With r2SCAN, we obtain for O3Rb2Sn2 in #166 an isochoric specific heat at 298 K of 0.341 J/(g K). Calculations on P2S8Ti in #118 with r²SCAN+rVV10 yield an isochoric specific heat at 298 K of 0.628 J/(g K). Calculations on Ba2YAg5S6 in C2/m with r2SCAN yield an isochoric specific heat at 298 K of 0.303 J/(g K). With r²SCAN+rVV10, we obtain for BaBi4Mg5 in #164 an isochoric specific heat at 298 K of 0.218 J/(g K). With r2SCAN, we obtain for Cu3Mo2O9 in P-1 an isochoric specific heat at 298 K of 0.500 J/(g K). Calculations on CuO7S2 in #2 with r2SCAN yield an isochoric specific heat at 298 K of 0.662 J/(g K). With r2SCAN, we obtain for Mg2O8Ti3 in #12 an isochoric specific heat at 298 K of 0.747 J/(g K). Calculations on BaO9Ti4 in #59 with r2SCAN yield an isochoric specific heat at 298 K of 0.558 J/(g K). With r²SCAN+U, we obtain for AsCrO4 in #74 an isochoric specific heat at 298 K of 0.544 J/(g K). Calculations on yttrium francisite (ClCu3O8Se2Y) with r2SCAN yield an isochoric specific heat at 298 K of 0.487 J/(g K). Calculations on F6FeIn in #163 with r²SCAN+U yield an isochoric specific heat at 298 K of 0.587 J/(g K). With r2SCAN, we obtain for Cu4Gd4Rb2S9 in #12 an isochoric specific heat at 298 K of 0.331 J/(g K). Calculations on Nd2(C3H2O6)3·6H2O in R32 with r²SCAN+rVV10 yield an isochoric specific heat at 298 K of 0.801 J/(g K). Calculations on CdTe in P6422 with r²SCAN+rVV10 yield an isochoric specific heat at 298 K of 0.203 J/(g K). With r2SCAN, we obtain for N2O6Sr in #205 an isochoric specific heat at 298 K of 0.667 J/(g K). Calculations on Bi3Se4Br in C2/m with r²SCAN+rVV10 yield an isochoric specific heat at 298 K of 0.190 J/(g K). Calculations on AuLi3O3 in #136 with r2SCAN yield an isochoric specific heat at 298 K of 0.482 J/(g K). Calculations on Ca2O7Ru2 in #46 with r2SCAN yield an isochoric specific heat at 298 K of 0.540 J/(g K). With r2SCAN, we obtain for KZr2(AsO4)3 in R-3c an isochoric specific heat at 298 K of 0.520 J/(g K). Calculations on CaCrO12P3Ti in #161 with r²SCAN+U yield an isochoric specific heat at 298 K of 0.687 J/(g K). With r2SCAN, we obtain for O7P2Sn in #2 an isochoric specific heat at 298 K of 0.534 J/(g K). Calculations on Ba2Cu2F12Ni in #2 with r²SCAN+U yield an isochoric specific heat at 298 K of 0.527 J/(g K). Calculations on GeLi2O4Zn in #7 with r2SCAN yield an isochoric specific heat at 298 K of 0.669 J/(g K). Calculations on Br5Cs3Zn in #140 with r²SCAN+rVV10 yield an isochoric specific heat at 298 K of 0.255 J/(g K). With r²SCAN+U, we obtain for CoNiO12P4 in #15 an isochoric specific heat at 298 K of 0.654 J/(g K). Calculations on Cs2Mg(SCN)4·2H2O in #15 with r²SCAN+rVV10 yield an isochoric specific heat at 298 K of 0.643 J/(g K). With r2SCAN, we obtain for InLa3S6 in #18 an isochoric specific heat at 298 K of 0.322 J/(g K). With r2SCAN, we obtain for Cu2MgS2Se2Si in #5 an isochoric specific heat at 298 K of 0.446 J/(g K). With r²SCAN+U, we obtain for CaFeP2O7 in P-1 an isochoric specific heat at 298 K of 0.673 J/(g K). Calculations on B2C2Mg in #58 with r2SCAN yield an isochoric specific heat at 298 K of 0.886 J/(g K). Calculations on Ag3Ge5P6 in #217 with r2SCAN yield an isochoric specific heat at 298 K of 0.359 J/(g K). Calculations on GaO4Ta in #33 with r2SCAN yield an isochoric specific heat at 298 K of 0.352 J/(g K).